When Fe4AlGe3 [R3] (double counting: fixed, kelvin: 600) is calculated with PBEsol+DMFT at 600 K with a fixed double counting, the magnetic ions' share of the states at the poorer edge of the gap by DMFT, taken as 0 if there is no gap or a wide band sets it is 0.0 %.